Simulation summary

| Formula | Symmetry | System | Functional | Remark | Result |
|---|---|---|---|---|---|
| CdSnGe₂O₇ | C2 | - | r²SCAN | - | E_form -1.77 eV per atom |
| Gd₄Pd₄Ge₃ | C2/c | - | PBE+U | - | total magnetic moment per atom 2.67 μB/atom |
| LiFe6SnGe3 | R3m | -2.4% biaxial strain in the (0001) plane | GGA-PBEsol | - | strain component in the direction normal to (0001) 2.101 % |
| In₃NPAs | P3m1 | - | r²SCAN | - | density of states within about 0.2 eV of the Fermi energy 0.098 states/eV per atom |
| PdTaNbS₆ | - | two-dimensional crystal | GGA-PBEsol | doubtful: it includes the strain energy of another functional's geometry | E_form -0.93 eV per atom |
| MgZnO₂ | Pmn2₁ | - | SevenNet-l3i5 (machine-learned potential) | - | E_form -2.02 eV per atom |
| Rb₃Ca₂Cl₇ | I4/mmm | +2% equibiaxial strain in (110), other strain components zero | GGA-PBEsol | - | calculated lowest direct band-gap energy E_dir 4.960 eV |
| Ir11Ni | P-6m2 | at 6 GPa | r²SCAN | - | volume 13.8 A^3/atom |
| SrScSn₂Si₂ | Amm2 | (001) plane strained biaxially by -1% | GGA-PBEsol | - | maximum first-shell Sn–neighbour separation r_max 3.595 Å; strain component in the direction normal to (001) 0.880 % |
| Y2Al3N5 | Immm | - | GGA-PBE | doubtful: it includes the strain energy of another functional's geometry | E_form -1.07 eV per atom |
| Sn₃Si₇ | R3m | (0001) plane strained biaxially by -0.8% | GFN1-xTB (tight binding) | - | E(ε) − E(0) 1.365 meV atom⁻¹; ⟨σ_∥⟩ (tension positive) -1.112 GPa |
| Zr₂Pt₃Se₁₀ | P3̄m1 | - | r²SCAN | - | density of states within about 0.4 eV of the Fermi energy 0.150 states/eV per atom |